Relaxed structures from a DFT study of interstitial Cu at the threading screw (c-type) dislocation in ZnO (P63mc)

They can include metastable forms and reference structures, such as a clean host or a free molecule. Learned potentials proposed many of the starting structures, and made any amorphous part.

The defect in the dipole's cell (CuO336Zn336), relaxed in r2SCAN:
673
Lattice="17.7143 -19.567 2.6031 20.9673 19.567 -2.603 0 0 10.4225" pbc="T T T"
O 27.649 12.116 -1.514
O 18.042 12.118 -1.394
O 16.463 14.889 -1.399
O 21.231 12.135 -1.273
O 24.444 12.137 -1.313
O 19.626 14.965 -1.178
O 22.847 14.954 -1.126
Zn 14.747 10.254 -1.035
Zn 27.702 10.237 -0.939
O 21.23 17.767 -0.882
Zn 16.379 7.492 -0.834
Zn 26.058 7.475 -0.779
Zn 17.995 10.251 -0.781
Zn 16.382 13.004 -0.847
Zn 19.59 7.455 -0.651
Zn 21.217 10.258 -0.676
Zn 24.454 10.261 -0.724
Zn 26.094 13.04 -0.725
Zn 19.607 13.063 -0.655
Zn 17.963 4.666 -0.553
Zn 22.826 7.466 -0.629
Zn 22.845 13.052 -0.61
Zn 17.983 15.862 -0.573
Zn 24.428 4.686 -0.486
Zn 21.191 4.68 -0.441
Zn 21.232 15.844 -0.434
Zn 19.575 1.894 -0.194
Zn 22.777 1.905 -0.159
Zn 26.007 1.902 -0.237
O 5.143 4.656 -0.126
Zn 17.919 -0.89 0.129
Zn 1.909 0.897 0.056
Zn 5.134 0.886 0.072
Zn 34.103 0.876 0.118
Zn 37.367 0.888 0.075
O 34.04 4.64 0.116
O 8.309 4.781 0.084
Zn 14.583 -0.887 0.197
Zn 21.173 -0.894 0.155
Zn 8.322 0.842 0.179
O 9.768 2.136 0.168
Zn 24.412 -0.885 0.253
O 29.093 -2.128 0.416
O 9.991 7.467 0.439
Zn 16.334 -3.665 0.53
Zn 27.624 -0.849 0.514
Zn 6.737 3.662 0.488
O 30.832 4.608 0.607
O 11.645 4.657 0.614
O 11.592 10.268 0.61
Zn 26.016 -3.689 0.668
O 30.929 -4.611 0.806
Zn 11.533 1.535 0.754
Zn 32.5 3.545 0.797
O 13.21 7.475 0.81
Zn 13.123 -3.596 0.854
O 29.882 1.638 0.936
Zn 9.828 3.926 0.928
Zn 8.281 6.578 0.867
O 29.238 7.415 0.865
O 14.804 10.281 0.945
Zn 27.591 -6.584 1.031
O 27.631 10.225 1.039
O 8.28 -4.624 1.07
O 32.717 -1.955 1.147
Zn 30.82 -1.681 1.054
O 13.436 2.002 1.086
O 16.416 7.477 1.144
O 16.406 13.097 1.13
Zn 11.561 -6.508 1.223
Zn 29.105 -3.926 1.208
O 9.956 -1.725 1.189
O 27.659 4.557 1.172
O 14.822 4.703 1.159
Zn 11.536 6.53 1.237
O 26.037 7.414 1.197
O 18.015 10.282 1.196
Zn 9.951 -9.332 1.346
Zn 30.921 6.452 1.27
O 19.601 7.445 1.328
O 21.217 10.269 1.303
O 24.43 10.261 1.254
O 19.618 13.101 1.324
O 26.042 13.081 1.257
Zn 30.857 -6.517 1.389
O 5.105 -4.62 1.382
O 17.975 4.619 1.427
O 22.819 7.442 1.351
Zn 13.136 9.341 1.419
O 22.829 13.083 1.367
O 18.01 15.921 1.407
Zn 9.971 -3.702 1.493
Zn 29.373 3.551 1.465
O 21.192 4.63 1.539
O 24.432 4.612 1.497
Zn 29.302 9.282 1.497
O 21.229 15.894 1.544
Zn 8.349 -6.521 1.591
O 6.719 -1.816 1.56
O 35.696 -1.761 1.642
Zn 14.743 12.138 1.583
Zn 32.52 -3.824 1.747
O 3.505 -1.811 1.71
O 16.325 1.773 1.689
Zn 13.136 3.827 1.671
Zn 27.711 6.478 1.69
Zn 14.746 6.591 1.678
Zn 16.363 9.353 1.726
Zn 27.666 12.064 1.725
O 19.544 1.818 1.787
O 22.744 1.834 1.824
O 25.939 1.807 1.777
Zn 26.066 9.297 1.788
Zn 17.982 12.139 1.843
Zn 16.358 14.939 1.828
Zn 17.961 6.527 1.926
Zn 19.592 9.329 1.903
Zn 22.831 9.329 1.93
Zn 24.455 12.118 1.919
Zn 6.762 -3.746 1.985
O 1.895 0.981 2.037
Zn 16.317 3.725 2.019
Zn 21.202 6.54 2.034
Zn 24.451 6.531 1.971
Zn 21.213 12.128 1.958
Zn 3.513 -3.735 2.147
O 17.913 -0.992 2.113
O 21.187 -0.974 2.14
O 5.152 0.981 2.059
O 37.31 0.995 2.053
Zn 26.101 3.761 2.108
Zn 19.592 14.931 2.054
Zn 22.84 14.91 2.106
O 14.553 -1.048 2.229
Zn 11.07 -0.661 2.246
O 8.365 1.006 2.178
O 33.936 1.073 2.15
Zn 19.56 3.746 2.215
Zn 22.811 3.764 2.248
O 24.465 -0.972 2.252
Zn 8.27 -0.932 2.262
Zn 34.016 -0.92 2.273
Zn 14.6 0.961 2.306
O 19.609 -14.908 2.4
O 19.566 -3.751 2.401
Zn 5.131 -0.96 2.416
Zn 37.319 -0.943 2.433
Zn 30.33 0.559 2.371
Zn 21.219 17.695 2.35
O 16.349 -14.902 2.458
O 16.314 -3.757 2.509
O 22.82 -3.747 2.463
O 27.711 -1.069 2.523
Zn 1.891 -0.949 2.451
Zn 17.919 0.947 2.489
O 6.761 3.756 2.479
O 17.974 -12.127 2.597
O 21.22 -12.118 2.59
O 19.589 -9.324 2.637
O 17.96 -6.531 2.616
O 21.2 -6.525 2.588
Zn 21.131 0.955 2.554
Zn 24.284 0.969 2.599
O 24.431 -12.073 2.73
O 16.35 -9.344 2.733
O 22.819 -9.309 2.693
O 24.444 -6.542 2.721
O 26.062 -3.795 2.661
Zn 27.102 0.711 2.723
O 11.543 1.104 2.689
O 14.72 -12.123 2.763
O 14.719 -6.582 2.803
O 13.074 -3.809 2.841
Zn 19.543 -1.831 2.84
Zn 3.52 1.829 2.772
Zn 35.685 1.836 2.794
O 32.432 3.79 2.789
O 8.35 6.569 2.843
O 26.072 -9.325 2.902
Zn 16.277 -1.811 2.867
Zn 22.789 -1.83 2.906
Zn 6.732 1.824 2.897
O 9.953 3.848 2.88
Zn 17.99 -15.876 2.957
Zn 21.222 -15.887 2.964
O 13.095 -9.333 2.981
O 27.677 -6.543 3.01
O 30.884 -1.166 2.989
Zn 14.762 -15.88 3.082
O 11.464 -12.133 3.06
Zn 17.958 -4.628 3.138
Zn 21.176 -4.627 3.111
Zn 25.986 -1.91 3.113
Zn 5.11 4.632 3.095
Zn 16.376 -13.083 3.237
Zn 19.601 -13.084 3.156
Zn 22.816 -13.086 3.224
Zn 19.585 -7.448 3.241
O 11.485 -6.524 3.202
Zn 24.384 -4.653 3.245
O 29.262 -3.781 3.17
Zn 9.824 1.915 3.204
O 11.596 6.501 3.219
Zn 17.991 -10.278 3.282
Zn 21.198 -10.268 3.268
O 9.877 -9.331 3.324
Zn 16.385 -7.47 3.341
Zn 22.788 -7.44 3.298
Zn 14.767 -4.686 3.315
Zn 34.128 4.667 3.286
O 30.834 6.475 3.255
Zn 14.764 -10.271 3.448
Zn 24.397 -10.234 3.411
O 30.917 -6.489 3.37
Zn 13.191 -1.949 3.41
Zn 32.563 1.938 3.357
Zn 8.257 4.68 3.392
O 13.197 9.301 3.398
Zn 13.143 -13.092 3.453
Zn 26.002 -7.459 3.508
O 9.767 -3.85 3.461
O 29.077 3.735 3.453
O 29.242 9.291 3.478
Zn 13.16 -7.469 3.623
O 8.248 -6.561 3.57
Zn 27.562 -4.681 3.603
Zn 29.207 -1.889 3.643
O 13.132 3.579 3.639
O 14.806 12.119 3.561
Zn 11.548 -10.288 3.749
Zn 27.638 -10.24 3.679
O 32.511 -3.633 3.713
O 14.78 6.462 3.652
O 27.605 6.522 3.667
Zn 9.921 7.449 3.658
O 16.401 9.294 3.703
O 27.631 12.093 3.704
Zn 29.244 -7.436 3.823
Zn 11.541 -4.64 3.803
Zn 30.856 4.569 3.764
O 26.02 9.31 3.765
Zn 11.53 10.258 3.846
O 18.022 12.116 3.819
O 16.44 14.932 3.803
Zn 11.472 4.643 3.867
O 17.991 6.47 3.904
O 24.413 6.48 3.949
O 19.614 9.296 3.88
O 22.823 9.306 3.907
O 21.229 12.126 3.937
O 24.441 12.136 3.897
Zn 9.945 -7.477 3.983
Zn 30.837 -4.645 4.022
O 6.685 -3.654 3.974
O 11.347 -1.387 3.963
O 30.681 1.441 3.984
O 16.36 3.647 3.997
O 21.206 6.488 4.011
O 19.628 14.946 4.035
O 3.476 -3.678 4.126
O 26.002 3.643 4.097
Zn 13.115 7.444 4.059
Zn 29.312 7.425 4.086
O 22.852 14.949 4.085
O 8.194 -0.795 4.243
O 19.578 3.681 4.192
O 22.796 3.681 4.226
Zn 14.743 10.247 4.178
Zn 9.561 -2.157 4.335
O 34.046 -0.818 4.273
O 14.589 0.84 4.303
Zn 14.673 4.61 4.348
Zn 27.691 10.215 4.28
Zn 16.367 13.039 4.347
O 21.243 17.753 4.33
Zn 8.274 -4.778 4.352
Zn 32.304 -1.774 4.409
O 1.873 -0.89 4.429
O 5.077 -0.879 4.395
O 37.319 -0.881 4.41
Zn 12.735 1.724 4.368
Zn 27.631 4.727 4.407
Zn 16.338 7.438 4.373
Zn 26.049 7.467 4.428
Zn 17.974 10.242 4.425
O 17.915 0.891 4.464
O 21.16 0.898 4.53
Zn 28.866 2.105 4.459
Zn 21.21 10.249 4.536
Zn 24.449 10.259 4.484
Zn 26.088 13.046 4.487
Zn 5.11 -4.662 4.608
O 27.448 0.783 4.591
O 24.369 0.89 4.571
Zn 19.572 7.446 4.557
Zn 22.819 7.458 4.584
Zn 19.601 13.045 4.556
Zn 22.842 13.047 4.601
Zn 17.919 4.646 4.661
Zn 24.424 4.671 4.715
Zn 17.986 15.834 4.651
O 19.588 -1.871 4.821
Zn 35.654 -1.854 4.827
O 3.567 1.881 4.752
Zn 16.214 1.857 4.816
O 35.796 1.923 4.769
Zn 21.176 4.67 4.768
Zn 21.232 15.834 4.776
O 17.975 -15.801 4.936
O 21.229 -15.813 4.944
Zn 3.487 -1.883 4.949
Zn 6.69 -1.877 4.883
O 16.343 -1.877 4.854
O 22.852 -1.869 4.886
O 6.854 1.865 4.88
Zn 19.517 1.887 5.013
O 14.72 -15.787 5.059
O 19.605 -13.032 5.134
O 17.961 -4.648 5.116
O 21.215 -4.644 5.091
O 26.135 -1.885 5.09
O 10.19 1.883 5.137
Zn 22.749 1.902 5.08
Zn 25.924 1.948 5.115
O 5.177 4.649 5.077
O 16.354 -13.026 5.215
O 22.843 -13.026 5.205
O 21.219 -10.234 5.247
O 19.595 -7.44 5.219
O 24.474 -4.647 5.227
O 17.989 -10.253 5.259
O 16.38 -7.486 5.317
O 22.838 -7.43 5.276
O 14.787 -4.778 5.294
Zn 17.963 -0.887 5.336
Zn 1.937 0.902 5.262
Zn 5.186 0.89 5.287
Zn 34.243 0.881 5.33
Zn 37.397 0.906 5.264
O 32.781 2.167 5.308
O 34.169 4.808 5.265
Zn 17.988 -17.726 5.364
O 13.108 -12.994 5.428
O 14.732 -10.231 5.425
O 24.453 -10.218 5.387
O 13.323 -2.135 5.384
Zn 21.201 -0.895 5.368
Zn 14.768 -0.844 5.409
Zn 8.527 0.882 5.38
O 8.426 4.654 5.361
O 26.084 -7.438 5.485
Zn 24.452 -0.885 5.465
Zn 19.605 -14.938 5.633
O 13.097 -7.465 5.605
O 27.726 -4.628 5.572
Zn 19.586 -3.675 5.635
O 10.007 7.458 5.637
Zn 16.375 -14.938 5.705
O 11.488 -10.27 5.73
O 27.697 -10.242 5.657
Zn 16.354 -3.665 5.721
Zn 22.816 -3.678 5.694
O 29.547 -1.755 5.659
Zn 27.733 -0.904 5.7
Zn 6.761 3.66 5.72
Zn 17.998 -12.136 5.831
Zn 21.208 -12.12 5.823
O 29.321 -7.445 5.803
Zn 17.987 -6.482 5.842
Zn 21.2 -6.479 5.823
O 11.444 -4.654 5.8
O 11.639 4.654 5.84
O 30.772 4.661 5.769
O 11.592 10.266 5.824
Zn 19.599 -9.302 5.87
Zn 22.804 -9.291 5.933
Zn 26.03 -3.68 5.939
Zn 30.997 1.552 5.909
Zn 14.778 -12.119 5.979
Zn 24.4 -12.096 5.977
Zn 16.399 -9.339 5.966
O 9.874 -7.473 5.965
Zn 24.423 -6.487 5.958
O 30.944 -4.646 5.996
Zn 11.552 -1.55 5.959
Zn 32.608 3.981 6.038
O 13.198 7.456 6.034
Zn 26.031 -9.305 6.134
Zn 14.805 -6.587 6.054
Zn 13.259 -3.931 6.133
Zn 9.971 3.582 6.069
Zn 8.338 6.493 6.06
O 29.22 7.469 6.069
Zn 13.157 -9.34 6.209
Zn 27.648 -6.498 6.232
O 14.8 10.269 6.155
Zn 11.547 -12.155 6.296
O 8.259 -4.703 6.327
Zn 29.276 -3.642 6.312
O 9.649 -2.003 6.279
O 14.802 4.621 6.321
O 16.399 7.45 6.349
O 27.639 10.28 6.259
O 16.424 13.057 6.325
Zn 11.548 -6.536 6.404
O 13.126 1.719 6.434
O 29.078 1.989 6.406
O 27.569 4.701 6.386
O 25.999 7.48 6.404
O 18.014 10.258 6.401
Zn 9.949 -9.347 6.55
O 32.505 -1.791 6.453
Zn 11.522 6.501 6.474
Zn 30.902 6.522 6.466
O 19.601 7.44 6.536
O 21.216 10.27 6.514
O 24.421 10.287 6.462
O 19.624 13.09 6.535
O 26.054 13.102 6.466
Zn 30.849 -6.508 6.629
O 5.105 -4.614 6.588
O 17.977 4.623 6.643
O 22.813 7.449 6.563
Zn 13.135 9.326 6.627
O 22.834 13.09 6.578
O 18.025 15.911 6.636
Zn 13.111 3.694 6.736
O 21.202 4.624 6.748
O 24.424 4.621 6.696
Zn 29.305 9.329 6.716
Zn 8.337 -6.594 6.839
Zn 32.472 -3.736 6.849
O 35.723 -1.814 6.813
O 16.364 1.818 6.813
Zn 29.29 3.865 6.846
Zn 14.733 6.515 6.849
Zn 14.747 12.13 6.78
O 21.244 15.89 6.754
Zn 9.944 -3.836 6.853
O 3.517 -1.81 6.93
O 6.749 -1.773 6.855
Zn 27.672 6.591 6.916
Zn 16.356 9.329 6.926
O 19.573 1.819 6.993
Zn 26.065 9.354 7.003
Zn 16.398 14.875 7.042
Zn 30.891 -0.942 7.095
O 22.813 1.819 7.055
O 26.055 1.804 7.066
Zn 17.958 6.532 7.134
Zn 19.596 9.322 7.111
Zn 22.834 9.335 7.139
Zn 17.995 12.11 7.05
Zn 24.468 12.14 7.13
Zn 6.762 -3.726 7.184
O 1.95 0.976 7.243
O 37.422 0.979 7.246
Zn 16.318 3.747 7.24
Zn 21.203 6.535 7.241
Zn 24.446 6.539 7.179
Zn 21.224 12.127 7.17
O 18.038 -17.671 7.341
O 17.948 -0.979 7.323
O 21.211 -0.973 7.349
O 5.2 0.991 7.269
O 34.324 0.98 7.294
Zn 26.086 3.775 7.334
Zn 19.614 14.919 7.265
Zn 22.861 14.917 7.316
Zn 3.515 -3.735 7.364
O 14.725 -1.013 7.41
O 24.477 -0.975 7.445
Zn 34.084 -0.946 7.442
O 8.554 1.048 7.411
Zn 19.568 3.747 7.419
Zn 8.467 -0.961 7.483
Zn 12.022 0.63 7.473
Zn 14.813 0.924 7.501
Zn 22.82 3.754 7.462
O 19.632 -14.907 7.612
O 19.588 -3.744 7.615
Zn 37.322 -0.953 7.625
Zn 5.142 -0.948 7.642
Zn 27.804 1.039 7.643
Zn 21.258 17.692 7.558
O 16.378 -14.894 7.683
O 16.335 -3.754 7.711
O 22.837 -3.743 7.672
Zn 1.896 -0.951 7.662
O 27.782 -0.958 7.693
O 31.266 0.885 7.663
Zn 17.943 0.962 7.683
O 6.782 3.755 7.698
O 17.996 -12.12 7.809
O 21.242 -12.121 7.802
O 19.605 -9.323 7.848
O 17.976 -6.529 7.822
O 21.215 -6.526 7.801
Zn 21.176 0.958 7.755
Zn 24.423 0.965 7.808
O 16.374 -9.323 7.943
O 22.841 -9.317 7.909
O 24.458 -6.52 7.935
O 26.083 -3.715 7.911
O 11.54 -1.132 7.905
O 14.769 -12.061 7.958
O 24.476 -12.118 7.952
O 14.742 -6.568 8.031
Zn 3.567 1.835 7.98
Zn 6.825 1.806 8.044
O 32.503 3.872 7.998
O 8.366 6.575 8.035
O 26.079 -9.326 8.11
O 13.136 -3.854 8.084
Zn 16.358 -1.825 8.141
Zn 19.574 -1.822 8.058
Zn 22.819 -1.823 8.117
Zn 35.882 1.846 8.083
Zn 32.871 1.954 8.117
O 10.018 3.799 8.057
Zn 18.011 -15.876 8.17
Zn 21.246 -15.886 8.173
O 13.103 -9.315 8.189
O 27.687 -6.538 8.206
Zn 14.773 -15.879 8.28
O 11.479 -12.106 8.282
Zn 17.982 -4.628 8.338
Zn 21.198 -4.627 8.322
O 29.314 -3.734 8.293
Zn 26.066 -1.772 8.304
Zn 5.132 4.623 8.318
Zn 16.39 -13.07 8.438
Zn 19.618 -13.083 8.368
Zn 22.835 -13.094 8.439
O 11.485 -6.5 8.387
Zn 13.266 -1.926 8.434
O 30.851 6.497 8.446
Zn 18.005 -10.274 8.496
Zn 21.213 -10.269 8.48
O 9.878 -9.294 8.531
Zn 19.599 -7.448 8.451
Zn 22.809 -7.441 8.507
Zn 24.417 -4.622 8.46
Zn 8.322 4.673 8.527
O 11.596 6.515 8.454
Zn 24.421 -10.264 8.614
Zn 16.409 -7.46 8.567
O 30.91 -6.481 8.61
Zn 14.831 -4.686 8.6
Zn 9.906 1.936 8.618
Zn 34.205 4.683 8.569
O 13.2 9.318 8.606
Zn 13.206 -12.973 8.692
Zn 14.786 -10.225 8.665
Zn 26.015 -7.455 8.706
Zn 27.619 -4.654 8.735
O 13.316 3.841 8.705
O 29.249 9.294 8.694
Zn 13.161 -7.448 8.823
O 8.299 -6.463 8.814
O 32.568 -3.745 8.836
O 9.946 -3.591 8.821
O 29.234 3.813 8.809
O 14.831 6.553 8.829
O 14.814 12.123 8.762
Zn 27.64 -10.254 8.887
Zn 29.12 -1.885 8.872
O 27.617 6.528 8.893
Zn 9.918 7.448 8.879
O 16.418 9.331 8.906
Zn 11.549 -10.25 8.96
Zn 29.237 -7.437 9.04
Zn 11.54 4.628 9.041
O 26.03 9.319 8.98
Zn 11.609 -4.649 9.055
Zn 31.009 4.627 9.062
O 18.006 6.485 9.116
O 19.625 9.301 9.09
O 22.828 9.313 9.118
Zn 11.528 10.251 9.054
Zn 9.964 -7.446 9.216
Zn 30.839 -4.614 9.228
O 6.72 -3.647 9.163
O 11.743 1.36 9.188
O 16.396 3.652 9.23
O 21.215 6.493 9.219
O 24.419 6.493 9.158
Zn 13.132 7.458 9.25
O 3.502 -3.677 9.342
O 30.922 -1.084 9.267
O 26.002 3.684 9.314
Zn 29.331 7.426 9.308
O 34.207 -0.808 9.442
O 19.602 3.684 9.398
O 22.806 3.694 9.44
Zn 6.738 -7.433 9.536
Zn 8.4 -4.617 9.521
Zn 10.315 -1.733 9.546
O 8.48 -0.837 9.482
O 14.898 0.787 9.481
Zn 32.684 -1.972 9.586
O 1.912 -0.894 9.642
O 5.162 -0.89 9.618
O 37.368 -0.88 9.609
Zn 13.524 2.143 9.566
Cu 28.706 2.204 9.563
Zn 27.657 4.729 9.631
Zn 14.802 4.768 9.608
O 18.003 0.879 9.66
O 21.189 0.891 9.732
Zn 30.873 0.881 9.692
Zn 5.155 -4.64 9.822
O 27.565 0.771 9.834
O 24.386 0.886 9.785
Zn 6.854 -1.858 9.986
O 19.554 -1.872 10.039
O 3.526 1.881 9.96
O 6.759 1.88 10.032
O 16.26 -1.865 10.124
O 22.818 -1.873 10.101
Zn 35.738 -1.863 10.078
Zn 16.387 1.876 10.14
O 32.515 1.896 10.102
O 35.723 1.887 10.061
O 18.002 -15.802 10.152
O 21.248 -15.808 10.152
Zn 3.545 -1.876 10.151
O 14.752 -15.794 10.273
O 19.606 -13.024 10.345
O 17.93 -4.642 10.32
O 21.191 -4.646 10.301
O 26.068 -1.876 10.29
O 16.361 -13.011 10.42
O 22.842 -13.036 10.417
O 19.576 -7.435 10.43
O 24.438 -4.659 10.438
O 12.935 -1.888 10.364
O 17.973 -10.233 10.474
O 21.209 -10.235 10.457
O 16.338 -7.439 10.542
O 22.818 -7.437 10.484
Zn 18.063 -17.725 10.584
O 14.73 -10.217 10.642
O 24.437 -10.237 10.589
O 14.676 -4.656 10.569
O 13.136 -12.99 10.667
O 26.04 -7.486 10.684
O 27.626 -4.762 10.714
Zn 19.628 -14.93 10.844
O 13.082 -7.45 10.802
Zn 19.563 -3.678 10.844
Zn 16.408 -14.919 10.899
O 11.491 -10.25 10.937
O 27.693 -10.245 10.868
Zn 22.794 -3.682 10.903
Zn 18.003 -12.119 11.041
Zn 21.214 -12.12 11.034
O 29.309 -7.448 11.022
Zn 21.188 -6.481 11.032
O 11.452 -4.654 11.026
Zn 19.594 -9.297 11.081
Zn 22.8 -9.296 11.138
Zn 17.973 -6.474 11.061
Zn 14.803 -12.097 11.21
Zn 24.409 -12.116 11.175
Zn 16.387 -9.301 11.181
O 9.885 -7.456 11.192
Zn 24.406 -6.496 11.162
Zn 26.011 -9.34 11.345
Zn 14.75 -6.5 11.252
Zn 13.157 -9.315 11.424
Zn 11.56 -12.13 11.503
O 18.001 -17.679 12.564
